According to DFT-r2SCAN, Cu_Ag in chalcopyrite AgInS2 (space group #122) (1 in every 8 substituted) has a ΔE_sub of -0.1 eV.

At the r2SCAN+rVV10 level, Pb_In in tetragonal CdIn2Se4 (space group #141) (1 in every 8 substituted) shows a ΔE_sub of 1.3 eV.

At the DFT-r2SCAN level, Lu_Ti in baddeleyite O2Ti (1 in every 8 substituted) (remark: doubtful) shows a ΔE_sub of 1.6 eV.

At the SOGGA level, In_Sn (site 3 of 3) in monoclinic BaS4Sn3 (space group #6) (1 in every 12 substituted) (remark: doubtful: it includes the strain energy of another functional's geometry) shows a ΔE_sub of 0.5 eV.